When Cr2Nb in Fd-3m (fixed VCr2 cell) is calculated with r2SCAN meta-GGA, the ⟨dNN⟩ is 2.492 Å and the ⟨d⟩ from the Nb site to its 16 NNs is 2.794 Å.
We ran GGA-PBEsol on SrSb2SnO6 in R3 (+4.5% uniaxial strain along [0001], other dimensions held) and found that its ⟨dNN⟩ is 2.056 Å, its minimum first-shell distance around O is 1.993 Å and its distance from O to its farthest first-shell neighbor is 2.349 Å.
When GaIn2YN4 in P3m1 (fixed ScIn2GaN4 cell) is calculated with r2SCAN meta-GGA, the ⟨dNN⟩ is 2.055 Å and the ⟨d⟩ from the Y site to its 4 NNs is 2.169 Å.
We ran r2SCAN meta-GGA on Hf2V3NbN6 in P-6m2 (on the lattice of Hf2Ta3NbN6) and found that its ⟨dNN⟩ is 2.207 Å and its ⟨d⟩ from the V site to its 6 NNs is 2.176 Å.
When Li2RbF3 in Immm (fixed KLi2F3 cell) is calculated with GGA-PBEsol, the ⟨dNN⟩ is 2.021 Å and the ⟨d⟩ from the Rb site to its 8 NNs is 2.747 Å.
When ZrSiO4 (zirconium silicate) in Pnc2 (fixed TiSiO4 cell) is calculated with r2SCAN meta-GGA, the ⟨dNN⟩ is 1.717 Å and the ⟨d⟩ from the Zr site to its 6 NNs is 2.039 Å.
When LaSr in P4/nmm (fixed CaLa cell) is calculated with GGA-PBEsol, the ⟨dNN⟩ is 3.577 Å and the ⟨d⟩ from the Sr site to its 12 NNs is 3.855 Å.
When AlIn6As6Sb in R3m (fixed In6AlP6Sb cell) is calculated with GGA-PBEsol, the ⟨dNN⟩ is 2.537 Å and the ⟨d⟩ from the As site to its 4 NNs is 2.542 Å.
We ran r2SCAN+D3(BJ) on HfSe3 in P21/m (-1.5% biaxial strain in the (001) plane, other dimensions held) and found that its ⟨dNN⟩ is 2.528 Å, its minimum first-shell distance around Hf is 2.699 Å and its distance from Hf to its farthest first-shell neighbor is 2.838 Å.
We ran r2SCAN meta-GGA on Cu3Li5 in P4/mmm (fixed Au5Cu3 cell) and found that its ⟨dNN⟩ is 2.605 Å and its ⟨d⟩ from the Li site to its 12 NNs is 2.862 Å.
When CsBaBr3 in R-3c (on the lattice of CsPbBr3) is calculated with HSE06 hybrid DFT, the ⟨dNN⟩ is 3.140 Å and the ⟨d⟩ from the Ba site to its 6 NNs is 3.072 Å.
We ran r2SCAN meta-GGA on B19 PtTi in Pmma (+2.25% [100]/[010] shear strain) and found that its ⟨dNN⟩ is 2.714 Å, its minimum first-shell distance around Ti is 2.714 Å and its distance from Ti to its farthest first-shell neighbor is 3.001 Å.
We ran r2SCAN meta-GGA on ZnGeO3 in R32 (on the lattice of ZnSnO3) and found that its ⟨dNN⟩ is 1.963 Å and its ⟨d⟩ from the Ge site to its 6 NNs is 1.990 Å.
When CdSr2Se2F2 in P-4m2 (fixed Ba2CdSe2F2 cell) is calculated with r2SCAN meta-GGA, the ⟨dNN⟩ is 2.643 Å and the ⟨d⟩ from the Sr site to its 4 NNs is 2.551 Å.
When Bi4Te3O4 in Amm2 (fixed Bi4Se3O4 cell) is calculated with r2SCAN meta-GGA, the ⟨dNN⟩ is 2.455 Å and the average distance from the Te site to the atoms in its nearest-neighbour shell is 3.091 Å.
When Rb2TeCl4I2 in I4/m (fixed Cs2TeCl4I2 cell) is calculated with r2SCAN meta-GGA, the ⟨dNN⟩ is 2.836 Å and the ⟨d⟩ from the Rb site to its 12 NNs is 3.961 Å.
When Zn3S2Te in P3m1 (biaxially strained by -1.5% in the (0001) plane, cell otherwise fixed) is calculated with r2SCAN meta-GGA, the ⟨dNN⟩ is 2.360 Å, the minimum first-shell distance around Zn is 2.298 Å and the distance from Zn to its farthest first-shell neighbor is 2.616 Å.
When Na3AsSe4 in I-42m (fixed Na3SbSe4 cell) is calculated with r2SCAN meta-GGA, the ⟨dNN⟩ is 2.569 Å and the ⟨d⟩ from the As site to its 4 NNs is 2.334 Å.
When InZnPS in R3m (fixed ZnGaPS cell) is calculated with r2SCAN meta-GGA, the ⟨dNN⟩ is 2.301 Å and the ⟨d⟩ from the In site to its 4 NNs is 2.404 Å.
We ran r2SCAN meta-GGA on AlGaIn2As4 in Cm (fixed In2GaAlSb4 cell) and found that its ⟨dNN⟩ is 2.687 Å and its ⟨d⟩ from the As site to its 4 NNs is 2.753 Å.
When Al4CO4 (aluminum tetraoxycarbide) in Cmc2_1 (uniaxial strain ∥ [001]: +2.25%, transverse dimensions constant) is calculated with HSE06 hybrid DFT, the ⟨dNN⟩ is 1.808 Å, the minimum first-shell distance around C is 1.917 Å and the distance from C to its farthest first-shell neighbor is 1.971 Å.
When CdI2-type hafnium diselenide (+5.4% [1-100]/[11-20] shear strain) is calculated with r2SCAN+rVV10, the ⟨dNN⟩ is 2.643 Å, the minimum first-shell distance around Se is 2.643 Å and the distance from Se to its farthest first-shell neighbor is 2.690 Å.
When Bi2Ge2O7 in C2/m (fixed Bi2Si2O7 cell) is calculated with HSE06 hybrid DFT, the ⟨dNN⟩ is 1.824 Å and the ⟨d⟩ from the Ge site to its 4 NNs is 1.729 Å.
We ran r2SCAN meta-GGA on Ga2Zn3Se6 in R3 (uniaxial strain ∥ [0001]: +2%, transverse dimensions constant) and found that its ⟨dNN⟩ is 2.417 Å, its minimum first-shell distance around Se is 2.377 Å and its distance from Se to its farthest first-shell neighbor is 2.528 Å.
When hexagonal delafossite CuScO2 (uniaxial strain ∥ [0001]: +2%, transverse dimensions constant) is calculated with r2SCAN meta-GGA, the ⟨dNN⟩ is 1.920 Å, the minimum first-shell distance around O is 1.850 Å and the distance from O to its farthest first-shell neighbor is 1.850 Å.
We ran GGA-PBEsol on Si2SeS2 in Cc (fixed Ge2SeS2 cell) and found that its ⟨dNN⟩ is 2.193 Å and its average distance from the Si site to the atoms in its nearest-neighbour shell is 2.284 Å.
We ran HSE06 hybrid DFT on Zn4MgSSe4 in I-4m2 (uniaxial strain ∥ [001]: +2%, transverse dimensions constant) and found that its ⟨dNN⟩ is 2.467 Å, its minimum first-shell distance around Se is 2.481 Å and its distance from Se to its farthest first-shell neighbor is 2.572 Å.
We ran r2SCAN meta-GGA on In3AlBi4 in P-4m2 (on the lattice of In3AlSb4) and found that its ⟨dNN⟩ is 2.780 Å and its ⟨d⟩ from the Bi site to its 4 NNs is 2.797 Å.
We ran HSE06 hybrid DFT on Al2Ga2P3Sb in R3m (+2.25% [0001]/[1-100] shear strain) and found that its ⟨dNN⟩ is 2.396 Å, its minimum first-shell distance around Al is 2.368 Å and its distance from Al to its farthest first-shell neighbor is 2.555 Å.
When SnGeSeTe in R3m (+3% biaxial strain in the (0001) plane, other dimensions held) is calculated with r2SCAN meta-GGA, the ⟨dNN⟩ is 2.864 Å, the minimum first-shell distance around Sn is 2.855 Å and the distance from Sn to its farthest first-shell neighbor is 2.855 Å.
We ran r2SCAN meta-GGA on WSnBaO6 in P312 (fixed SrSnWO6 cell) and found that its ⟨dNN⟩ is 2.008 Å and its ⟨d⟩ from the Ba site to its 6 NNs is 2.622 Å.
When PbSrBa2S4 in P2/m (fixed Ba2SrPbSe4 cell) is calculated with r2SCAN meta-GGA, the ⟨dNN⟩ is 3.191 Å and the ⟨d⟩ from the S site to its 6 NNs is 3.220 Å.